Simulation summary

AlN in the NaCl (B1) structure containing 50% indium on the metal sites, fully relaxed, single Al24In24N48 SQS
functional: r2SCAN+rVV10
remark: this method missed its lab check
energy relative to the wurtzite phase: 521.4 meV per formula unit

titanium nitride (TiN) (space group Fm-3m), V_N–Cl complex, Cl coordinated by 6 Ti and 12 N
functional: RPBE on rescaled r2SCAN geometries
remark: not checked against measurements; the small cell strains the interstitial, raising its energy
ZPE-uncorrected E_bind(Cl_i–vacancy) with attraction taken as positive: 6.25 eV
Eb(Cl–vacancy) for interstitial Cl (positive = bound, incl. r²SCAN ZPE): 6.25 eV

CH4 adsorbed on a free monolayer of MoS2, with one top S in 16 missing, coverage 0.72 per nm², intact
functional: rev-vdW-DF2//r2SCAN+rVV10
remark: not checked against measurements
adsorption energy, defined as E(adsorbate/surface) − E(surface) − E(free adsorbate): -0.16 eV

wurtzite AlN (space group P63mc), vacancy of Al next to interstitial H, charge -1, spin 1/2, about Cs symmetry, nucleus: Al with 4 N at 1.87 to 1.90 Å, 1.87 Å from the atom with the most spin
functional: DD-PBE0 on HSE06 geometries
remark: the isotropic part lacks core polarization
a_iso(²⁷Al): -27.7 MHz
²⁷Al anisotropic hyperfine constant b (A∥ = a + 2b): 1.17 MHz

amorphous SiO2 surface with a coverage of 4.1 OH/nm², etch step (*O)3SiF + COF2(g) → (*O)2SiF2 + *OCOF (COF2 breaking the Si-O back bond), cleavage of the 1.63 Å bond of the Si initially coordinated by F at 1.58 Å and O at 1.60, 1.61 and 1.63 Å, cell area 1.45 nm²
functional: HSE06-D3(BJ)//r2SCAN+rVV10 with a ωB97M-V cluster correction
remark: r2SCAN+rVV10 missed its lab check on barriers; one patch of a glass that a learned potential made; one site of one small amorphous model; the reference surface relaxed to a lower form; the surface is metastable, as it has a lower form
activation energy from the adsorbed state: 2.04 eV
TS energy relative to isolated reactants: 1.62 eV
ΔE‡_rev: 3.29 eV
overall barrier height (largest energy of any state relative to any preceding state): 2.04 eV

HfO2 (Pca2₁), monodomain (111) film at a biaxial strain of -2%, Voigt axes set with 1 on the long axis and 3 on the polarization vector counted from the fluorite structure
functional: GGA-PBEsol
remark: not checked against measurements
C11: 443 GPa
C22: 416 GPa
C33: 394 GPa
C23: 143 GPa
C13: 143 GPa
C12: 185 GPa

isolated neutral Ne–Sr atom pair, energy: CM frame, scattering: classical, potential: repulsive part, state: lowest found
functional: scalar-relativistic MP2
remark: not checked against measurements
transport cross section at 100 eV: 3.16 Å²
transport cross section at 300 eV: 1.79 Å²
transport cross section at 1000 eV: 0.885 Å²
transport cross section at 3000 eV: 0.397 Å²

am-InGaZnO4, O atom (neighbours Ga at 1.96 Å (which has 5 O), Zn at 1.97 Å (4 O), In at 2.11 Å (6 O), In at 2.23 Å (6 O)), defect-free quenched configuration #2, spectral broadening 1 eV, measured ZnO peak used as the energy calibration standard
functional: r2SCAN with half a core hole
remark: such values missed their lab check; a learned potential made the glass
oxygen K-edge XAS onset (0.25 Mb cross-section threshold): 532.26 eV
E_centroid (O K-edge XAS, 528–548 eV): 538.89 eV
energy of the 1st of 3 peaks in the oxygen K-edge X-ray absorption spectrum: 534.5 eV
absorption peak position E_peak at the O K edge (peak 2 of 3): 539.1 eV
O K-edge absorption peak energy (3rd of 3 peaks): 541.2 eV

the reaction Ta(N(CH3)2)2* → Ta(CH3NCH2)(N(CH3)2)* + H* on Al-terminated Al3Ta(110)
functional: r2SCAN+rVV10//rev-vdW-DF2
remark: this method puts whole depositions too far uphill
reaction energy for separately adsorbed reactants and products: -0.01 eV

CCCCC* on Rh(211)
functional: r2SCAN+rVV10//rev-vdW-DF2
remark: the same calculation in rev-vdW-DF2 missed its lab check; the slab's lower magnetic state isn't used
formation energy referenced to gas-phase CH4 and H2: 8.03 eV

isolated neutral In–Sn atom pair, energy: CM frame, scattering: classical, potential: repulsive part, state: lowest found
functional: scalar-relativistic PBE0
remark: not checked against measurements
transport cross section at 100 eV: 5.44 Å²
transport cross section at 300 eV: 3.58 Å²
transport cross section at 1000 eV: 2.02 Å²
transport cross section at 3000 eV: 1.10 Å²

amorphous Al2SiO5, reaction Si-O + NH3 → Si-NH2 + H-O of one molecule with one Si-O bond, at one 1.57 Å bond picked for a low transition state, with the attacked Si bonded to 4 O, and the leaving O to 1 Si and 1 Al at an angle of 147° to the bond
functional: PBE0-D3(BJ) on r2SCAN+rVV10 geometries
remark: barely checked against measurements; a learned potential made the glass; other bonds change too; probably about 0.2 eV too low, to judge by coupled cluster on molecules; the search is unsure in glasses with a metal; the attacked bond doesn't fully break
ETS (vs. free gas + empty glass): 0.67 eV